Computed values

Calculations on a Ga atom (bonded to 5 O; 3.75 Å from the defect) at an O vacancy holding one H (charge +1; as H on metal; the missing O was bonded to 4 In; nearest metals In at 2.2 Å, In at 2.2 Å, In at 2.4 Å, In at 2.6 Å and In at 3.6 Å) in amorphous In-Ga-O with In:Ga = 2:1 with r²SCAN (remark: not checked against measurements; a learned potential made the glass; without the cell's charged background, about 0.2 eV higher per unit of positive charge; with the core hole its sign may differ) yield a Ga 1s binding energy shift in the initial-state approximation, relative to the Ga mean in the pristine film of -0.49 eV and a ΔE<sub>B</sub>(Ga 1s, initial state) with respect to the same site in the defect-free cell of 0.06 eV. Calculations on an In atom (bonded to 5 O at 2.07 to 2.40 Å) in amorphous In-Ga-O with In:Ga = 1:2 (defect-free, quenched sample 7) with r2SCAN with semicore states (remark: such values missed their lab check, which had only other elements; a learned potential made the glass) yield an indium-115 quadrupolar coupling C_Q of -341 MHz. With binary-encounter-Bethe (BEB) theory on Hartree-Fock orbitals with an ωB97M-V threshold, we obtain for gaseous Fe(acac)3 (name: tris(acetylacetonato)iron) (remark: not checked against measurements; its ionization threshold is unsure) a 70 eV total electron ionisation (EI) cross-section of 44.3 Å², a 100 eV total electron ionisation (EI) cross-section of 44.3 Å², a 200 eV total electron ionisation (EI) cross-section of 36.5 Å², a 500 eV total electron ionisation (EI) cross-section of 22.2 Å² and a 1000 eV total electron ionisation (EI) cross-section of 13.6 Å². Calculations on the reaction Si-O + NH3 → Si-NH2 + H-O of one molecule with one Si-O bond in La<sub>2</sub>Si<sub>2</sub>O<sub>7</sub> glass (at one 1.71 Å bond picked as typical, with the attacked Si bonded to 4 O, and the leaving O to 2 Si and 1 La at angles of 88° and 127° to the bond) with PBE0-D3(BJ) on r2SCAN+rVV10 geometries (remark: not checked against measurements; a learned potential made the glass; other bonds change too; the search is unsure in glasses with a metal; includes a lasting rearrangement of the glass) yield an energy of the pre-reaction complex relative to the gas-phase molecule and the bare glass of 0.57 eV. Calculations on the gas-phase dissociative electron attachment e⁻ + SbCl2(NHtBu) → SbCl(NHtBu)⁻ + Cl with r2SCAN-D4//ωB97X-D3(BJ) (remark: not checked against measurements) yield a thermochemical threshold at 0 K of 2.09 eV. Calculations on gaseous IrS2 (name: iridium disulfide) with G0W0@ωB97X-D3(BJ)//ωB97X-D3(BJ) (remark: not checked against measurements; spin-contaminated) yield an ionization energy of occupied level 1, counted from the highest, degenerate levels grouped of 8.9 eV, an ionization energy of occupied level 2, counted from the highest, degenerate levels grouped of 9.1 eV, an ionization energy of occupied level 3, counted from the highest, degenerate levels grouped of 9.2 eV, an ionization energy of occupied level 4, counted from the highest, degenerate levels grouped of 9.3 eV, an ionization energy of occupied level 5, counted from the highest, degenerate levels grouped of 9.6 eV and an ionization energy of occupied level 6, counted from the highest, degenerate levels grouped of 10.1 eV. Calculations on the reaction O-VO(OiPr)2* + H → O-VO(OiPr)(OCMe2)* + H2 (hydrogen abstraction by a radical; following O-H* + VO(OiPr)3 → O-VO(OiPr)2* + iPrOH; the grafted V is bonded to one O of the surface) on α-cristobalite SiO2(101) with 4.9 single silanols per nm² (1.63 nm² cell) with r2SCAN+rVV10 yield a ΔE<sub>ZPE</sub> of the intrinsic activation barrier (adsorbed state → TS) of -0.06 eV, a ZPE correction to the transition state energy, referenced to the separated reactants of -0.06 eV, a ΔZPE_ads before reaction of 0.00 eV and a ΔZPE of reaction (separated reactants → separated products) of -0.06 eV. Calculations on the band of the symmetric N-H stretch of hydrogen-bonded NH2 bonded to Si (one mode per cell) at the reacting site after the step N-H* + Si(nPr)(OMe)3 → N-Si(nPr)(OMe)2* + MeOH on β-Si<sub>3</sub>N<sub>4</sub>(0001) covered with NH<sub>2</sub> (6.0 nm⁻²) and NH (6.0 nm⁻²) (1.5 nm² cell) with GGA-PBEsol (remark: not checked against measurements; the product may have lower forms; rough, from few k-points) yield an in-plane IR intensity per cell (x + y) of 2.2 km/mol. With PBEsol at r2SCAN's lattice, we obtain for the Al–vacancy complex (AlZn–VZn) in zinc blende ZnS in F-43m (charge -1, Cs symmetry, local vibrational mode: the highest of 5 found about its light atoms, mainly a stretch of S-Al) (remark: the defect has a further local mode, which wasn't calculated) a harmonic wavenumber for a supercell of 64 lattice sites with single-k-point sampling of 460 cm⁻¹. With r²SCAN, we obtain for Ni diffusion by exchange with a vacancy in TiN in Fm-3m (on Ti's site, paired with a vacancy of Ti, rich limits set by the pure elements or spontaneous vacancies, ignoring other compounds) (remark: this method missed its lab check; diffusion in real samples may be far faster) an activation energy for diffusion including vacancy formation in the titanium-rich limit of 5.10 eV and an activation energy for diffusion including vacancy formation in the nitrogen-rich limit of 2.89 eV. With optB86b-vdW on r2SCAN geometries, we obtain for Na diffusion by exchange with a vacancy in V<sub>2</sub>AlC in P6<sub>3</sub>/mmc (on Al's site, paired with a vacancy of Al) (remark: not checked against measurements; activation energies built on it missed their lab check) an in-plane migration barrier, (001) plane of 0.79 eV and an energy of the highest solute–vacancy exchange transition state above the lowest-energy solute–vacancy pair of 0.48 eV. Calculations on an O atom (bonded to 1 In and 2 Zn; 3.43 Å from the defect) at an O vacancy holding one H (charge +1; as H on metal; the missing O was bonded to 2 In and 1 Ga; nearest metals In at 2.0 Å, Ga at 2.0 Å, In at 2.1 Å, Ga at 3.2 Å and Zn at 3.6 Å) in amorphous indium gallium zinc oxide with an atomic ratio of In:Ga:Zn = 2:1:2 with HSE06 on r2SCAN geometries (remark: such values missed their lab check; a learned potential made the glass; includes a lasting rearrangement of the glass) yield an oxygen-17 quadrupolar coupling C_Q of -1.64 MHz. Calculations on initially bare GaAs(110), after adsorbing 3.0 Br per nm² (1.35 nm² cell) with r2SCAN+rVV10 (remark: a rebuilt layer, which a real surface needn't reach) yield an initial mean Bader charge on lifted surface Ga with 2 bonds to added Br of 0.68 e, a mean Bader charge after the modification, lifted surface Ga bonded to 2 Br of the added atoms of 1.00 e, an average pre-modification Ga–As bond distance over the unbroken backbonds of lifted surface Ga coordinated to 2 added Br of 2.417 Å and a Ga–As bond length following modification, averaged over the intact back bonds of raised surface Ga bonded to 2 added Br of 2.478 Å. Calculations on an O atom (bonded to 1 In and 2 Ga; to 2 In and 2 Ga without the defect; 2.66 Å from the defect) at an O vacancy (charge +2; the missing O was bonded to 1 In, 2 Ga and 1 Zn; nearest metals In at 2.3 Å, Ga at 2.3 Å, Ga at 2.4 Å, Zn at 2.9 Å and Ga at 3.0 Å) in amorphous indium gallium zinc oxide with an atomic ratio of In:Ga:Zn = 3:2:1 with r²SCAN (remark: not checked against measurements; a learned potential made the glass; without the cell's charged background, about 0.2 eV higher per unit of positive charge; with the core hole its sign may differ) yield an O 1s binding energy shift in the initial-state approximation, relative to the O mean in the pristine film of 0.56 eV and a ΔE<sub>B</sub>(O 1s, initial state) with respect to the same site in the defect-free cell of 0.11 eV. With transition-state theory on HSE06-D3(BJ)//r2SCAN+rVV10, we obtain for the etch step (*Ge)2(*GeI)GeI + HCl(g) → (*Ge)2GeICl + *GeHI (HCl breaking the Ge-Ge dimer bond) on Ge(100)-2×1 with the dangling bond of every dimer atom saturated by one I (1.28 nm² cell) (remark: r2SCAN+rVV10 missed its lab check on barriers) a log₁₀ of the barrier-crossing rate (s⁻¹ per free site) from the gas phase at 25 °C and 1 Torr of -31.9, a log₁₀ of the barrier-crossing rate (s⁻¹ per free site) from the gas phase at 250 °C and 1 Torr of -17.1, a log₁₀ of the barrier-crossing rate (s⁻¹ per free site) from the gas phase at 600 °C and 1 Torr of -9.0, a log₁₀[k(25 °C)/s⁻¹] for reaction from the adsorbed complex of -27.2 and a log₁₀[k(250 °C)/s⁻¹] for reaction from the adsorbed complex of -11.0. With DD-PBE0 on HSE06 geometries, we obtain for the Si–Si complex (SiHf–SiHf) in monoclinic HfO<sub>2</sub> in P2<sub>1</sub>/c (charge +1, spin 1/2, about C1 symmetry, nucleus: Hf with 7 O at 2.03 to 2.27 Å, 3.39 Å from the atom with the most spin) (remark: the isotropic part lacks core polarization) a ¹⁷⁷Hf Fermi contact hyperfine interaction of -7.33 MHz and a ¹⁷⁷Hf anisotropic hyperfine parameter b (A∥ = a + 2b) of 0.75 MHz. With HISS, we obtain for an N dangling bond (backed by two Si) with O in place of the N near the interface of Si2N2O on Si(001) (4.6 Å into the amorphous Si2N2O from interface 1) (remark: one site in one model; not checked against measurements) a passivation ΔE referenced to molecular O<sub>2</sub> and N<sub>2</sub>, midgap Fermi level of Si, negative if exothermic of -4.30 eV. Calculations on an O atom (bonded to 2 In and 2 Zn at 2.03 to 2.26 Å) in amorphous In-Zn-O with In:Zn = 1:2 (defect-free, quenched sample 3) with r2SCAN with semicore states (remark: such values missed their lab check; a learned potential made the glass; the sign means little, as η is near 1) yield an oxygen-17 quadrupolar coupling C_Q of -1.91 MHz. Calculations on gaseous Mo(CH3O)Br3 with r2SCAN-D4//ωB97X-D3(BJ) (remark: the singlet is spin-contaminated, so the true gap may be twice this) yield a singlet energy relative to the triplet of 38.7 kJ/mol. With r²SCAN, we obtain for an O atom (bonded to 3 In and 1 Zn; 3.32 Å from the defect) at an O vacancy with one H 2.5 Å away (charge -1; as H on metal; the missing O was bonded to 2 In, 1 Ga and 1 Zn; the metals nearest to the vacant site are In at 1.8 Å, In at 1.9 Å, In at 2.7 Å, In at 3.3 Å and Ga at 3.6 Å) in amorphous indium gallium zinc oxide with an atomic ratio of In:Ga:Zn = 5:1:3 (remark: not checked against measurements; a learned potential made the glass; it may ionize in a larger cell; metals trap two of the electrons, and in HSE06 such forms are almost never as stable as charge +1; without the cell's charged background, about 0.2 eV higher per unit of positive charge; with the core hole its sign may differ) an O 1s binding energy shift in the initial-state approximation, relative to the O mean in the pristine film of -0.02 eV and a ΔE<sub>B</sub>(O 1s, initial state) with respect to the same site in the defect-free cell of -0.11 eV. Calculations on atomic Al adsorbed on Al/Cu-terminated η2-CuAl(001) (axes b < c < a) with optB88-vdW//rev-vdW-DF2 (remark: the same calculation in rev-vdW-DF2 missed its lab check) yield a formation energy relative to Al(s) of 0.03 eV. With optB86b-vdW on r2SCAN geometries, we obtain for a Ge-on-Ti substitution (GeTi) in TiSi in Pnma (remark: not checked against measurements) a Ge impurity formation energy, referenced to bulk Ge and bulk Ti of 4.03 eV. Calculations on one impact of a neutral 25 eV Ar atom on clean monoclinic ZrO<sub>2</sub>(-111) surface (incident along the normal, on a line that passes 0.79 Å from O 1.2 Å below the top and 1.61 Å from Zr 1.2 Å below the top, slab at 0 K, depths below the host's highest atom, negative above it) with r2SCAN molecular dynamics (remark: one trajectory, not a mean) yield a projectile KE after 1.2 fs of 25.03 eV, a projectile KE after 7.1 fs of 25.05 eV, a projectile KE after 13 fs of 24.89 eV, a projectile KE after 18.9 fs of 23.65 eV, a projectile KE after 25 fs of 18.08 eV and a projectile KE after 31.7 fs of 7.37 eV. With r2SCAN + harmonic transition-state theory, we obtain for V_O near the SiO<sub>2</sub>/4H-SiC(11-20) interface (5.0 Å into the amorphous SiO2 from interface 1, total charge 0, reaction: Si-Si + H2 → Si-H + H-Si) (remark: one path at one site in one model; only H's modes are counted; no tunnelling; not checked against measurements) a ratio of forward rate constants for H and D, k<sub>f</sub>(H)/k<sub>f</sub>(D), at 125 °C of 1.7, a ratio of forward rate constants for H and D, k<sub>f</sub>(H)/k<sub>f</sub>(D), at 400 °C of 1.9, a factor by which the reverse reaction is faster with hydrogen than with deuterium at 125 °C of 2.8 and a factor by which the reverse reaction is faster with hydrogen than with deuterium at 400 °C of 2.0.